gaseous WI2, name: tungsten diiodide | PBE0-D3(BJ)//ωB97X-D3(BJ) (remark: not checked against measurements; probably a little low, as the bonds to iodine come out too short) | vertical electron affinity: 1.93 eV | anion vertical detachment energy: 2.34 eV
amorphous gallium zinc oxide with an atomic Ga:Zn ratio of 5:1, O atom (neighbours Ga at 1.82 Å (which has 4 O), Ga at 1.90 Å (3 O), Ga at 1.95 Å (5 O); 3.29 Å from the defect) at an O vacancy holding one H (charge 0; as H on metal; the missing O was bonded to 2 Ga and 1 Zn; nearest metals Ga at 1.9 Å, Ga at 2.0 Å, Zn at 2.3 Å, Ga at 3.2 Å and Ga at 3.3 Å) | HSE06 on r2SCAN geometries (remark: a learned potential made the glass; it may ionize in a larger cell; this form is never the stable one in HSE06) | net s spin on the atom (in its PAW sphere): 0.006 electrons | net p spin on the atom (in its PAW sphere): 0.041 electrons
amorphous HfO2 film surface carrying 6.7 fluorine atoms per nm², reaction Hf* + 4 F* + 4 Si(CH3)3(OCH3)(g) → Hf vacancy + Hf(OCH3)4(g) + 4 SiF(CH3)3(g) at a top Hf atom (originally bonded to 5 F and 1 O), 1.19 nm² supercell | rev-vdW-DF2//r2SCAN+rVV10 (remark: r2SCAN+rVV10 missed its lab check on which materials etch; one patch of a glass that a learned potential made; the surface is metastable, as it has a lower form) | overall reaction energy per atom removed: 3.17 eV
polar orthorhombic (Pca21) HfO2 with Sr on 6.25% of the cation sites and compensating vacancies on 3.12% of the O sites, with the dopants filling adjacent cation planes in turn, normal to the polar phase's c axis, stress-free, Hf30Sr2O62 cell | r2SCAN+rVV10 (remark: not checked against measurements) | theoretical band gap (counting any defect levels): 4.33 eV
CH2CF2* → CHCF2* + H* on Ir(111) | optB88-vdW//rev-vdW-DF2 (remark: the same calculation in rev-vdW-DF2 missed its lab check) | activation barrier from the adsorbed reactant: 0.46 eV | energy of the transition state relative to the gas-phase reactant: -0.99 eV
rearranged model of OH-containing a-InGaZnO4 with HF adsorbed at an areal density of 5.2 nm⁻², 1.16 nm² supercell | r2SCAN+rVV10 (remark: a rebuilt layer, which a real surface needn't reach; one patch of a glass that a learned potential made) | mean Bader charge (added F bonded to 1 Ga): -0.77 e | mean F-Ga bond length (added F bonded to 1 Ga): 1.821 Å
reaction Ru(dmbd)(CO)2* → Ru(CO)2* + dmbd* on Ru(10-15), dmbd: 2,3-dimethylbutadiene | harmonic transition-state theory on rev-vdW-DF2 (remark: this method missed its lab check on barriers) | log10 of the backward rate constant in s⁻¹ (300 °C, per site at unit coverages): 6.4
a-SiO2 with 4.1 surface OH sites per nm², band of the antisymmetric deformation of CH3 bonded to N (mixed with the umbrella of CH3 bonded to N; 8 modes per cell) at the reacting site before the step O-H* + O-Hf(C5H5)(NMe2)2* → (O)2Hf(C5H5)(NMe2)* + HNMe2 (earlier: HfCp(NMe2)3 binds at O-H and loses NMe2 as HNMe2), 1.5 nm² surface cell | GGA-PBEsol (remark: not checked against measurements; one small patch, and a learned potential made the glass; rough, from few k-points) | infrared intensity (per cell, summed over both in-plane directions): 75 km/mol
Ba-doped Sr3Ti2O7 (Ruddlesden-Popper phase, 4 Sr replaced per 2 formula units), lowest arrangement found, stress-free, space group I4/mmm, the ideal Ruddlesden-Popper cell's axes a ≤ b | DFT-LDA (remark: not checked against measurements) | lattice constant a: 3.908 Å | lattice constant b: 3.908 Å | lattice constant c: 20.809 Å | volume per formula unit: 158.91 Å³ | mean bond angle at the anions that join octahedra: 178.2 degrees
gaseous SbCl2(NMe2), name: dichloro(dimethylamido)antimony | binary-encounter-Bethe (BEB) theory on Hartree-Fock orbitals with an ωB97M-V threshold (remark: not checked against measurements) | total electron-impact ionization cross section at 10 eV: 0.194 Å² | total electron-impact ionization cross section at 12 eV: 0.726 Å² | total electron-impact ionization cross section at 15 eV: 2.58 Å² | total electron-impact ionization cross section at 20 eV: 6.63 Å² | total electron-impact ionization cross section at 30 eV: 12.3 Å² | total electron-impact ionization cross section at 50 eV: 16.9 Å²
amorphous In2O3, In atom (bonded to 6 O at 2.13 to 2.29 Å), sample 3, generated by quenching, no defect introduced | r2SCAN with semicore states (remark: such values missed their lab check, which had only other elements; a learned potential made the glass) | quadrupole coupling C_Q of ¹¹⁵In: 169 MHz
the gas-phase dissociation CuCl(C2H4) → CuCl + C2H4 | B2GP-PLYP-D3(BJ)//ωB97X-D3(BJ) (remark: not checked against measurements) | bond dissociation energy at 0 K: 1.76 eV
isolated Cu adatom on W(110) under 3% biaxial compressive strain | r2SCAN+rVV10 (remark: this method missed its lab check on metal adatoms) | adsorption energy from the free atom (negative if bound): -3.857 eV
acetic acid adsorbed on Ge(100)-(2×1), with one Cl on each dimer atom, not dissociated, surface concentration 0.78E14 cm-2 | HSE06-D3//r2SCAN+rVV10 (remark: not checked against measurements) | adsorption energy (negative if bound): -0.45 eV
pair of neutral V and Ba atoms in vacuum, lowest-lying state found, taken as positive with the positive pole at Ba | scalar-relativistic r2SCAN | dipole moment (0.3 Å apart): 0.86 D | dipole moment (0.35 Å apart): -0.42 D | dipole moment (0.4 Å apart): -2.07 D | dipole moment (0.45 Å apart): -1.52 D | dipole moment (0.5 Å apart): -1.77 D | dipole moment (0.6 Å apart): -2.05 D
hydroxylated α-Al2O3(0001) with 15.3 bridging OH/nm², reaction O-SiMe3* + TiCl4 → O-TiCl3* + SiMe3Cl (inhibitor's displacement; following O-H* + SiMe3(NMe2) → O-SiMe3* + HNMe2; the grafted Si is bonded to one O of the surface), 1.37 nm² supercell | rev-vdW-DF2//r2SCAN+rVV10 (remark: not checked against measurements) | adsorption energy before reaction (negative if bound): -0.53 eV | reaction energy (from the separated reactants to the separated products, at the best site found): -1.22 eV
Si2N2O in #36, F_O-V_N complex, charge +1, spin 1/2, about C1 symmetry, nucleus: Si with 1 O at 1.61 Å and 2 N at 1.70 to 1.73 Å, with the most spin | PBEsol on HSE06 geometries (remark: this charge is never the stable one) | net spin on the atom (in its Voronoi cell): 0.229 electrons
oxygen vacancy in 3:1:1 amorphous In-Ga-Zn oxide (In:Ga:Zn cation ratio), realization no. 1 of the 168-atom cell | HISS (remark: a learned potential made the glass; not checked against measurements) | transition level below conduction band (+2/0, between each charge's most stable site): -0.12 eV
clean copper (111) surface, reaction Ru(EtCp)2 → C14H17Ru* + H* (by C-H scission; Ru(EtCp)2 = bis(ethylcyclopentadienyl)ruthenium) at a full inhibitor layer of pyridine (bound by pyridine → C5H4N* + ½ H2; 4.7 per nm²), surface cell area 1.48 nm² | r2SCAN+rVV10 (remark: not checked against measurements; the inhibitors move aside, over an unknown barrier) | transition-state energy (relative to the separated reactants): 1.96 eV | activation barrier (from the adsorbed state): 2.59 eV | shift of the transition-state energy by the inhibitor (inhibited less uninhibited surface, each at its best site): 2.01 eV | reaction energy (from the separated reactants to the adsorbed products): 1.51 eV
amorphous In-Zn oxide (In:Zn = 1:3), O atom (bonded to 1 In and 3 Zn; to 4 Zn without the defect; 3.84 Å from the defect) at interstitial H (charge -1; as a hydroxyl; nearest metals Zn at 2.0 Å, Zn at 2.2 Å, Zn at 2.6 Å, In at 2.6 Å and Zn at 2.7 Å) | HSE06 on r2SCAN geometries (remark: such values missed their lab check; a learned potential made the glass; it may ionize in a larger cell; metals trap two of the electrons, and in HSE06 such forms are almost never as stable as charge +1) | quadrupole coupling C_Q of ¹⁷O: 3.50 MHz
the reaction Mo(PhEt)2* → Mo(cyclo[C(CHCH3)CHCHCHCHCH])(PhEt)* + H* on Mo(110) precovered with 4.6 H per nm², 1.75 nm² cell, PhEt: ethylbenzene | RPBE//rev-vdW-DF2 | energy of the transition state less that on the clean surface, both relative to the gas: 0.14 eV
gaseous Pt(OAc)⁻, singlet, rearranged, anion of: (acetato)platinum | PBE0-D3(BJ)//ωB97X-D3(BJ) | electronic energy of the triplet relative to the singlet: 0.40 eV
GaP, F_i, charge state -1, free-carrier scattering neglected | PBEsol (partly with r2SCAN force constants) + T-matrix and Boltzmann transport (remark: the same calculation in r2SCAN missed its lab check on dopants that give free carriers; the defect's scattering is probably a little low) | threshold defect concentration (lowering the lattice thermal conductivity at 300 K by 10%): 4.8e+18 cm⁻³ | threshold defect concentration (lowering the lattice thermal conductivity at 300 K by 50%): 9.3e+19 cm⁻³
TiN in #225, Ru_i | r²SCAN (remark: not checked against measurements) | solution energy (against bulk Ru): 9.60 eV